Sr6GaN5 in P6_3/mcm by r²SCAN => average static dielectric constant 14.4, mean polar phonon frequency 48 meV, mean phonon energy 29 meV
K2NiF4-type Ba2ZrO4 by r²SCAN => average static dielectric constant 36.8, mean polar phonon frequency 59 meV, mean phonon energy 31 meV
K2NiF4-type Ba2SnO4 by r²SCAN => average static dielectric constant 17.6, mean polar phonon frequency 53 meV, mean phonon energy 33 meV
beta-CaB4O7 by r²SCAN => average static dielectric constant 11.2, mean polar phonon frequency 77 meV, mean phonon energy 81 meV
monoclinic Cu2GeS3 by r²SCAN => average static dielectric constant 13.9, mean polar phonon frequency 37 meV, mean phonon energy 26 meV
α-YSF by r²SCAN => average static dielectric constant 15.3, mean polar phonon frequency 47 meV, mean phonon energy 29 meV
ZnO2 in Pa-3 by r²SCAN => average static dielectric constant 9.9, mean polar phonon frequency 53 meV, mean phonon energy 45 meV
Ca2HfO4 in Pbam by r²SCAN => average static dielectric constant 16.4, mean polar phonon frequency 70 meV, mean phonon energy 41 meV